Calculated properties

[MS1] Mg₂AgGaTe₃Se (space group P1, No. 1) (remark: doubtful: it includes the strain energy of another functional's geometry): energy relative to the Cm order with 67% unlike pairs = 7.219 meV/atom
[DFT (PBEsol)] scheelite-type ErAsO₄: largest spin moment on one atom = 2.868 μB
[DFT (PBEsol)] NaLaSi₂O₆ (space group P4/mmm, No. 123): formation energy = -2.85 eV/atom
[GLLB-SC] MgCl₂ (magnesium chloride), 2D form, biaxial in-plane strain ε = -0.5%: hole mass (harmonic mean over directions) = 1.087 m_e